Calculated properties

Formula & Symmetry & Case & Functional & Remark & Result \\
\hline
Al & Fm$\bar{3}$m & Ni on Al's site at the 1/2⟨110⟩ edge dislocation, b = 1/2⟨110⟩, line direction ⟨112⟩, slip plane (111), defect spacing of 9.8 Å along the line & GGA-PBEsol & - & nearest-neighbor distance of Ni at the dislocation core 2.54 Å; net charge of Ni at the dislocation core from Löwdin population analysis 0.60 e; core-centre distance of the minimum-energy site 3.7 Å; excess Voronoi volume of its most stable site in the clean dislocation core -2.0 % \\
Ni interstitial in a-Al$_{2}$O$_{3}$ & - & in the +3 charge state, mean over the most stable site of each cell & r²SCAN & this method missed its lab check; a learned potential made the glass; charge or spin leaves the guest in some cells; an electronic state is unsure & separation of the nickel atom from its closest neighbor 1.82 Å \\